DFT results

* SrTiO$_{3}$ perovskite, (110) film at +0.5% biaxial strain, space group Cc, pseudocubic axes a ≤ b, single domain at 0 K and fixed strain: DFT-PBEsol (remark: the same calculation in r2SCAN+rVV10 missed its lab check; a very soft mode makes the permittivity uncertain normal to the film; functionals disagree over twofold along one direction; functionals disagree on how polar it is; the cell is polar, so this may be a frozen ferroelectric's response; omits the quantum motion that keeps real SrTiO3 non-polar) lowest principal value of the static dielectric constant κ 106, second-largest eigenvalue of the total (electronic + ionic) dielectric tensor 254, highest principal value of the static permittivity tensor 302
* TiO$_{2}$:Ge (rutile, 5 Ge_Ti in 8 f.u.), one quasi-random cell, stress-free, space group Immm, the ideal rutile cell's axes a ≤ b, single domain at 0 K and fixed strain: r²SCAN+rVV10 with PBEsol's Born charges and ε∞ (remark: this method missed its lab check; undoped rutile TiO2 comes out much too soft) lowest principal value of the static dielectric constant κ 23.7, second-largest eigenvalue of the total (electronic + ionic) dielectric tensor 33.8, highest principal value of the static permittivity tensor 40.6